Simulation summary

According to r2SCAN+rVV10, Ce2H2BrCl3 in P3m1 has an electron mass (in the ab plane) of 20 m_e.

At the r2SCAN level, Ca6AsP2N in P21/c shows a field gradient Vzz (As) of 6.76 ×10²¹ V/m², a field gradient's asymmetry (As) of 0.67, a quadrupole coupling size (As) of 50.8 MHz, a highest NQR line (As) of 27.2 MHz, a field gradient Vzz (P) of -1.65 ×10²¹ V/m² and a field gradient's asymmetry (P) of 0.63.

According to r2SCAN+U+rVV10, FeBr2·4H2O in P21/c has an electrons per atom (filled shells, Br 4p) of 5.6 and a band centre from the valence band top (filled shells, Br 4p) of -1.98 eV.

At the HSE06 level, AgPbUS4 in Imma shows a calculated band gap of 1.18 eV.

At the r2SCAN level, CoIr in P-6m2 shows an interband ε2 (3 eV) of 17 and an interband ε2 (5 eV) of 7.3.

At the r2SCAN+U+rVV10 shifted to the HSE06 gap level, Cs2Fe2Br7 in Cm shows a calculated onset above band gap of 0.00 eV, an onset of direct absorption at 10 per μm of 2.12 eV, a direct absorption at 589 nm of 0.00 per μm and an efficiency of an ideal solar cell 0.5 μm thick by direct absorption of 9.5 %.

According to r2SCAN+rVV10, K2MgZrSe4 in P2/m has a hole mass (at 2° from a) of 0.58 m_e, a hole mass (along b) of 0.73 m_e and a hole mass (at 2° from the normal to the ab plane) of 4.1 m_e.

According to r2SCAN, CsDy2Cu3S5 in Cmcm has a mean electron effective mass of 0.73 electron masses.

According to HSE06, C19H13BrO3S in P-1 has a calculated least direct gap of 3.59 eV and a calculated band gap with spin-orbit coupling of 3.54 eV.

At the r2SCAN level, TiVS2 in Pmma shows a unscreened plasma energy of free electrons of 1.64 eV, a least unscreened plasma energy over polarisations of 1.47 eV, a lowest plasmon of 20.91 eV, a sunlight absorbed by an opaque piece of 58 %, a daylight through a 10 nm film of 39 % and a width of hyperbolic range of 0.00 eV.

According to r2SCAN, Na2PbO3 in C2/m has a mean Bader charge (Na) of 0.87 e, a mean Bader charge (Pb) of 2.02 e and a mean Bader charge (O) of -1.25 e.

According to r2SCAN, CsSb(SO4)2 in P212121 has an electrons per atom (filled shells, S 3p) of 1.2, a band centre from the valence band top (filled shells, S 3p) of -6.17 eV, an electrons per atom (filled shells, O 2p) of 4.9 and a band centre from the valence band top (filled shells, O 2p) of -3.04 eV.

According to r2SCAN, CdSeO3 (cadmium selenite) in P21/c has a hole mass (at 18° from c) of 3.2 m_e, a hole mass (at 18° from the normal to the bc plane) of 5.0 m_e and a hole mass (along b) of 8.0 m_e.

At the r2SCAN level, CsLiCdF4 in P21/m shows an energy above hull of 77 meV/atom, a cohesive energy of 3.76 eV/atom and a density of 4.75 g/cm³.

According to r2SCAN shifted to the HSE06 gap, CuCoZrS4 in Imma has a refractive index at 589 nm (along a) of 3.71, a refractive index at 589 nm (along b) of 3.58 and a refractive index at 589 nm (along c) of 3.98.

At the r2SCAN level, Pt2SnSb in Pmma shows a resistivity times mean free path along worst axis of 13.4 ×10⁻¹⁶ Ω m².